{"formula": "NaSbSSe", "sg": "R3m", "xc": "HSE06@PBE", "computed bandgap energy [eV]": 1.39}
{"formula": "CuPt-ordered Ga2PAs", "sg": "R3m", "experimental value": "GaP0.5As0.5 (alloy, F-43m): band gap = 2.05 eV", "xc": "LDA", "computed bandgap energy [eV]": 1.03}